HSE06 gives the (0001) surface of Fe3Ir in R-3m (3.4 Å film) a magnetization M of 2.50 μB/atom.

vdW-DF-C09 predicts that the (11-20) surface of Co3Ni in R-3m (6.1 Å film) has a magnetization M of 1.46 μB/atom.

r²SCAN gives monoclinic Ce<sub>2</sub>Br<sub>5</sub> in P2<sub>1</sub>/m, no. 11 a magnetization M of 0.43 μB/atom.

GGA-PBEsol gives a (010)-oriented surface of monoclinic Ca<sub>2</sub>CrSbO<sub>6</sub> in P2<sub>1</sub>/c, no. 14 (film 11.0 angstroms in thickness) a magnetization M of 0.20 μB/atom.